Calculated properties

crystal, case, method, remark, result
polar Pca2₁ Hf₀.₅Zr₀.₅O₂ containing Mg on 6.25% of cation sites together with compensating O-site vacancies on 3.12% of O sites, "fully relaxed Hf₁₅Zr₁₅Mg₂O₆₂ supercell, one special quasi-random structure", r²SCAN+rVV10, not checked against measurements, arithmetic mean of the Voigt and Reuss bulk moduli 210 GPa; VRH shear modulus 99 GPa
"Cu(100), with half a layer of Cl in fourfold hollows (c(2×2))", "reaction SiMe3(NMe2) → C5H14NSi* + H* (by C-H scission, on the surface's metal atoms; SiMe3(NMe2) = (dimethylamino)trimethylsilane), 1.01 nm² surface unit cell", optB88-vdW//r²SCAN+rVV10, not checked against measurements, "final-state energy with products adsorbed, relative to reactants at infinite separation 0.05 eV"